Simulation summary

Within r2SCAN meta-GGA, an O atom (bonded to 2 Ga and 1 Zn; 3.68 Å from the defect) at an O vacancy (charge 0; the missing O was bonded to 2 In, 1 Ga and 1 Zn; nearest metals In at 1.8 Å, Zn at 1.9 Å, Ga at 2.2 Å, In at 2.7 Å and Zn at 3.2 Å) in non-crystalline InGaZnO4 (remark: such values missed their lab check; a learned potential made the glass) is found to have a quadrupole coupling C_Q of ¹⁷O of 5.41 MHz and a field-gradient asymmetry η of 0.15.